Computed values

I4/mmm TiAl3(112) on Cmc21 Ge2ON2(110) was studied in r²SCAN+rVV10, where its shortest nearest-neighbor distance across the interface equals 2.04 Å and its interfacial dipole shift equals -0.253 eV.
rhombohedral MoS2(0001) on a rhombohedral InSe(0001) substrate was studied in r²SCAN+rVV10, where its interface separation energy equals 0.267 J/m^2, its shortest nearest-neighbor distance across the interface equals 3.40 Å and its interfacial dipole shift equals 0.0135 eV.
Within r²SCAN+rVV10, Fd-3m Ge(110) on P63/mmc AgCoO2(10-10) is found to have an interface separation energy of 1.32 J/m^2, a shortest nearest-neighbor distance across the interface of 1.90 Å and an interfacial dipole shift of -0.0687 eV.
Within r²SCAN+rVV10, P-3m1 AgScSe2(0001) on R-3m YOF(0001), fit 2 is found to have an interface separation energy of 0.504 J/m^2, a shortest nearest-neighbor distance across the interface of 2.68 Å and an interfacial dipole shift of -0.0339 eV.